DFT results

MnAs<sub>2</sub> (Pa-3), (100) slab by r²SCAN -> surface energy 0.72 J/m2